Formula & Space group & System & Method & Result \\
\hline
ZrMo$_{5}$N$_{6}$ & C2/m & +1% (010) biaxial strain & DFT (PBEsol) & mean density of states in a window of roughly ±0.4 eV centred on E$_{F}$ 0.403 states/eV per atom; total energy per atom referenced to zero strain 4.460 meV atom⁻¹; mean in-plane normal stress in the tension-positive convention 7.145 GPa \\
ordered LiTa$_{0.5}$Nb$_{0.5}$AsCl & P$\bar{6}$m2 & - & DFT-LDA & mean density of states in a window of roughly ±0.4 eV centred on E$_{F}$ 0.646 states/eV per atom \\
W$_{2}$MoReS$_{8}$ & P$\bar{6}$m2 & under +3% shear between [1$\bar{1}$00] and [0001] & PBE+D3(BJ) & mean density of states in a window of roughly ±0.4 eV centred on E$_{F}$ 0.255 states/eV per atom; total energy per atom referenced to zero strain 1.121 meV atom⁻¹; shear stress τ 0.666 GPa \\
NbW3S3Se5 & Pm & +1.2% biaxial strain in the (001) plane & DFT-LDA & mean density of states in a window of roughly ±0.4 eV centred on E$_{F}$ 0.244 states/eV per atom \\
Nb5C6 & P63/mcm & on the lattice of Nb5N6 & DFT-LDA & mean density of states in a window of roughly ±0.4 eV centred on E$_{F}$ 0.390 states/eV per atom \\
PtNi3Ge4 & Pmc21 & +4.5% uniaxial strain along [100] & DFT (PBE) & mean density of states in a window of roughly ±0.4 eV centred on E$_{F}$ 0.308 states/eV per atom \\
La2NiAl8 & P4/mmm & +1.12% shear strain between [001] and [110] & DFT (PBE) & mean density of states in a window of roughly ±0.4 eV centred on E$_{F}$ 0.401 states/eV per atom; total energy per atom referenced to zero strain 0.343 meV atom⁻¹; shear stress τ 0.486 GPa \\
InGaSeTe & Cm & - & DFT (PBEsol) & mean density of states in a window of roughly ±0.4 eV centred on E$_{F}$ 0.407 states/eV per atom \\
ZrTiMo4N6 & P-3m1 & - & DFT (PBE) & mean density of states in a window of roughly ±0.4 eV centred on E$_{F}$ 0.388 states/eV per atom \\
ordered LaRu$_{3}$Si$_{0.5}$Ge$_{1.5}$ & P$\bar{6}$m2 & -3.6% (0001) biaxial strain & WC & mean density of states in a window of roughly ±0.4 eV centred on E$_{F}$ 0.919 states/eV per atom \\
Fe$_{2}$PtPd & Cmcm & - & DFT (PBE) & mean density of states in a window of roughly ±0.4 eV centred on E$_{F}$ 0.767 states/eV per atom; spin polarization near the Fermi level -52.30 %; largest single-site spin moment (m$_{max}$) 2.964 μ_B; energy relative to the ordered Pmmm structure 0.760 meV atom⁻¹ \\
Ga$_{4}$C & R$\bar{3}$m & -1% (0001) biaxial strain & DFT (PBEsol) & mean density of states in a window of roughly ±0.4 eV centred on E$_{F}$ 0.238 states/eV per atom \\